InGaZnO4 (amorphous), Zn atom (bonded to 4 O; 2.51 Å from the defect) at interstitial H (charge -1; as a hydroxyl; nearest metals Zn at 2.4 Å, Zn at 2.5 Å, In at 2.6 Å, Zn at 3.0 Å and Ga at 3.4 Å) by r2SCAN (remark: not checked against measurements; a learned potential made the glass; metals trap two of the electrons, and in HSE06 such forms are almost never as stable as charge +1; without the cell's charged background, about 0.2 eV higher per unit of positive charge; with the core hole its sign may differ) → initial-state Zn 1s binding-energy shift (relative to its element's mean in the defect-free film) 0.84 eV, initial-state Zn 1s binding-energy shift (relative to the same atom without the defect) 0.29 eV